pristine Ir(111), surface Ir atom (bonded to H and 9 Ir, and to Si of the adsorbate; 0.2 Å above the adsorbate-free surface's top heavy atom; one of 4 alike) beside reacted Si2H6 (split into H2Si2 (on Ir) and 4 × H (on Ir)), adsorbed at an areal density of 0.98/nm²; PBEsol ΔSCF on r2SCAN+rVV10 geometries (remark: its lab check passed, but had no case like this; other products may be lower); Ir 4f7/2 BE (vs. E_F, one-point calibration to experiment): 60.70 eV; Ir 4f7/2 chemical shift referenced to the substrate's own Ir 4f7/2 line: -0.11 eV